Simulation summary

[r²SCAN] amorphous In-Zn oxide (In:Zn = 1:3), Zn atom (bonded to 4 O; 3.82 Å from the defect) at an O vacancy (charge 0; the missing O was bonded to 1 In and 3 Zn; nearest metals Zn at 1.8 Å, Zn at 1.9 Å, In at 2.2 Å, Zn at 2.8 Å and Zn at 3.4 Å) (remark: such values missed their lab check; a learned potential made the glass): ⁶⁷Zn NQCC (C_Q) = 21.8 MHz, electric field gradient asymmetry parameter = 0.25
[LAK on r2SCAN geometries] amorphous Ga-Zn oxide (Ga:Zn = 1:1), Zn atom (bonded to 4 O at 1.87 to 2.08 Å), defect-free, quenched sample 3 (remark: such values missed their lab check; a learned potential made the glass): ⁶⁷Zn NQCC (C_Q) = -22.6 MHz